Computed values

At the r2SCAN level, a neutral antimony-on-gallium antisite defect (SbGa) in ordered In$_{0.25}$Ga$_{0.75}$Sb (P$\bar{4}$3m, #215) (32-atom simulation cell) shows a mean outward relaxation of the nearest neighbours around the defect of 0.264 Å and a largest displacement magnitude among host-lattice atoms of 0.269 Å.